| Formula | Case | Functional | Remark | Result |
|---|---|---|---|---|
| bare C54-TiSi2(001) | S atom (bonded to 2 O, and to Si of the surface) of intact adsorbed SO2, coverage 0.64 per nm² | r2SCAN on r2SCAN+rVV10 geometries | the thin slab distorts; the surface is metastable, as it has a lower form; at best metastable, as a reacted form is lower | initial-state Bader charge of S (no core hole) 1.11 e; QTAIM charge of S in the presence of the core hole, including the hole's charge 0.74 e; adsorbate Bader electron gain in the core-hole state (overstates charge transfer) 0.76 |
| β-Si3N4(0001), bare and reconstructed | one impact of a neutral 25 eV Ne atom, incidence: normal, impact parameters: 1.78 Å (N, 0.8 Å deep) and 0.46 Å (Si, 1.9 Å deep), slab temperature: 0 K, depth origin: topmost host atom, positive downward | r2SCAN molecular dynamics | one trajectory, not a mean | increase in potential energy at t = 0.8 fs -0.01 eV; increase in potential energy at t = 5 fs 0.20 eV; increase in potential energy at t = 9.3 fs 1.42 eV; increase in potential energy at t = 13.6 fs 5.41 eV; increase in potential energy at t = 18.3 fs 15.20 eV; increase in potential energy at t = 20.5 fs 14.14 eV |
| MgCp2 adsorbed on aminated monoclinic HfO2(001), with 3.8 bridging NH2 and 3.8 bridging OH per nm² | undissociated, 0.95 molecules/nm² | rev-vdW-DF2//r2SCAN+rVV10 | not checked against measurements; partly dissociated, with a bond stretched by over 18%; the surface is metastable, as it has a lower form | adsorption energy (negative if bound) -0.75 eV |
| 4H-silicon carbide | pair made of C-site F and Si-site vanadium, 4H polytype, charge 0, spin 1, on the hexagonal site of Si and the quasi-cubic site of C, about Cs symmetry, nucleus: V with 1 F at 1.95 Å and 3 C at 1.99 to 2.01 Å, part of the defect and with the most spin | r2SCAN on HSE06 geometries | transition-metal guests' couplings missed their lab check; the orbital term is left out, and may be large | isotropic part of the ⁵¹V A tensor -8.36 MHz; b(⁵¹V) (A_∥ = a + 2b) -30.2 MHz |